Calculated properties

- gaseous BaCl2, name: barium dichloride: binary-encounter-Bethe (BEB) theory on G0W0 levels//ωB97X-D3(BJ) (remark: not checked against measurements; too low, as an outer core shell is left out) total electron impact ionisation cross-section at 100 eV 11.3 Å², total electron impact ionisation cross-section at 200 eV 8.21 Å², total electron impact ionisation cross-section at 500 eV 4.51 Å², total electron impact ionisation cross-section at 1000 eV 2.66 Å²